Simulation summary

DFT (LDA) gives a 2D form of SnS2 (+3% equibiaxial in-plane strain) a directionally averaged hole effective mass (harmonic mean) of 0.477 m₀, an E(ε) − E(0) of 17.95 meV atom⁻¹ and an average in-plane stress (tensile positive) of 2.520 N/m. DFT-r2SCAN predicts that InGaZnO4 (R3m, no. 160) has an electron effective mass of 0.22 m₀. When InGaZnO4 (amorphous) is measured, the electron mass is 0.34 m_e. PET-MAD-S 1.6 (machine-learned potential) predicts that WC-type HfS has a C44 of 140.0 GPa, a Poisson's ratio (Voigt–Reuss–Hill average) of 0.211, a polycrystalline longitudinal sound velocity of 5.304 km s⁻¹, a transverse sound velocity vt of the polycrystalline aggregate of 3.210 km s⁻¹ and an elastic-constant Debye temperature TD of 410.3 K. TPSS predicts that CdHgTe2 (P3m1, no. 156) (-1% (0001) biaxial strain) has a volume of 36.0 Å³ per atom. SCAN predicts that LiBe2Ge2 (P4/nmm) (remark: doubtful: it includes the strain energy of another functional's geometry) has a heat of formation of -0.02 eV/atom. DFT-PBEsol predicts that ZnAl2SiO6 (P4/mmm, no. 123) has a density of electronic states g(E) within roughly 0.2 eV on either side of the Fermi level of 0.144 states/eV per atom. DFT-PBEsol predicts that Fe2GeC4 (Fd-3m) has a heat of formation of 1.06 eV/atom. DFT-PBEsol predicts that Ti3Co2Al2 (C2/m, no. 12) (+0.75% (001) biaxial strain) has a volume of 13.8 Å³ per atom.